GeO6Si2 in #5, +0.8% [001] uniaxial strain by PBEsol -> lattice constant a 8.634 Å, lattice constant b 4.916 Å, lattice constant c 5.566 Å, density 3.160 g/cm³, mean distance to the nearest neighbour 1.650 Å, shortest distance from Si to its first shell of neighbours 1.633 Å
Hf4Nb in P-3m1, at 2 GPa by LDA -> lattice constant a 3.120 Å, lattice constant c 23.71 Å, density 13.41 g/cm³, mean distance to the nearest neighbour 2.937 Å, shortest distance from Nb to its first shell of neighbours 2.672 Å, longest distance from Nb to its first shell of neighbours 3.120 Å
MoNiSi in #216 by PBE -> lattice constant a 5.603 Å, density 6.901 g/cm³, mean distance to the nearest neighbour 2.426 Å
As2Ge2Te5 in #164, +1.5% [11-20] uniaxial strain by rev-vdW-DF2 -> lattice constant a 4.157 Å, lattice constant c 16.57 Å, density 6.198 g/cm³, mean distance to the nearest neighbour 2.914 Å, shortest distance from Ge to its first shell of neighbours 2.957 Å, longest distance from Ge to its first shell of neighbours 2.993 Å; vs measured: unstrained As2Ge2Te5 (trigonal, P-3m1): a = 4.084, c = 17.01 Å, density = 6.3 g/cm³ (X-ray density)